DFT results

Q: What does HSE06 on r2SCAN geometries give for a Ga atom (bonded to 4 O; 3.54 Å from the defect) at an O vacancy (charge +2; the missing O was bonded to 2 In and 1 Ga; nearest metals Ga at 1.9 Å, In at 2.4 Å, In at 2.6 Å, Ga at 3.5 Å and Ga at 3.5 Å) in a-InGaZnO4 (cooling rate 270 K/ps) (remark: such values missed their lab check; a learned potential made the glass)?
A: The C_Q (e²qQ/h) of ⁷¹Ga is 12.8 MHz.